Calculated properties

Compound	Space group	System	Theory	Remark	Result
NbTaN₂	P4/mmm	-	DFT (PBE)	-	average volume per atom 11 Å³/atom
HAsTe₃	R3̄	-	PBE+D3	without LO-TO splitting	highest optical phonon frequency at Γ 664 cm^-1
Mn₇CuC₂	P4/mmm	-	DFT (PBE)	doubtful	density of states at the Fermi level 0.672 states/eV per atom; spin polarization around the Fermi energy 55.26 %; maximum site-projected spin moment 3.072 μ_B
InCaRbP₂	P4̄m2	under biaxial strain of +2.4% in the (001) plane	PBEsol+D3(BJ)	-	average volume per atom 33 Å³/atom